MnNiP (P4/nmm), (001)-oriented surface, 11.6 Å film | r2SCAN+rVV10 | density of states within about 0.2 eV of the Fermi level: 0.460 states/eV per atom | spin polarisation near the Fermi level: 45.83 % | largest spin moment on one atom: 4.019 μB
RbAg3Se2 (C2/m) | MS-B86bl (remark: doubtful: it includes the strain energy of another functional's geometry) | energy of formation: -0.39 eV per atom
CaBi$_2$O$_4$ (C2/m) | MACE-MPA-0+D3(BJ) (machine-learned potential) | volume: 17.3 Å³ per atom
CaMg$_3$O$_4$ (Pmmm) | r²SCAN | calculated widest gap near the Fermi level: 4.905 eV | calculated gap between filled and empty levels: 4.905 eV